Simulation summary

| Crystal | Symmetry | System | Functional | Result |
|---|---|---|---|---|
| SbSeCl | P3m1 | atomically thin sheet, 2L | HSE12 | theoretical direct gap E_g,dir 1.520 eV |
| WMo2C3 | P-62m | P(C) defect, site fraction 1/18 | r²SCAN+D3(BJ)-ATM+SOC | mean density of states in a window of roughly ±0.4 eV centred on E_F 0.186 states/eV per atom |